Computed values

We ran PBEsol on the band of the O-H stretch of weakly hydrogen-bonded OH bonded to Si and Zn (one mode per cell) at the reacting site before the step Zn-O-H* + HfCl4 → Zn-O-HfCl3* + HCl (earlier: ZnMe2 binds at O-H and loses Me as CH4, then H2O replaces the grafted group's Me with OH, releasing CH4) on (101) surface of α-cristobalite SiO2 with 4.9 Q³ silanols/nm² (1.6 nm² cell) (remark: such values missed their lab check in r2SCAN+rVV10) and found that its harmonic wavenumber is 3498 cm-1.